Simulation summary

MgAlB₄ in P6/mmm, hexagonal, 1/1 superlattice
functional: PBEsol
volume: 8.9 Å³/atom

SrYAu2Ga2 in P-3m1
functional: HSE06
density of states within about 0.2 eV of the Fermi level: 0.424 states/eV per atom

Al₃NAs₂ in I4̄m2, tetragonal, -1.5% [110] uniaxial strain
functional: M06-SX
calculated smallest direct gap: 1.055 eV

MgZn₃Se₂Te₂ in P3m1, trigonal, fixed CdZn₃Se₂Te₂ cell
functional: evGW0@r2SCAN
calculated band gap: 1.80 eV

HfTaAl₄ in F4̄3m, cubic
functional: HSE06
volume: 16.3 Å³/atom

Hf₂Al in P6₃/mmc, hexagonal
functional: vdW-DF-cx
density of states within about 0.2 eV of the Fermi level: 0.831 states/eV per atom

RbBe₄As₃ in P4/mmm, tetragonal
functional: PBEsol
elastic constant C13: 21.73 GPa
elastic constant C33: 72.78 GPa
elastic constant C44: 29.29 GPa
Poisson's ratio (Hill average): 0.215
longitudinal speed of sound in a polycrystal: 4.796 km/s
transverse speed of sound in a polycrystal: 2.890 km/s

Ru3Pd3Ge2Si in P-6
functional: PET-OMAD-S (machine-learned potential)
elastic constant C44: 85.66 GPa
Poisson's ratio (Hill average): 0.389
longitudinal speed of sound in a polycrystal: 5.063 km/s
transverse speed of sound in a polycrystal: 2.157 km/s
elastic Debye temperature: 299.2 K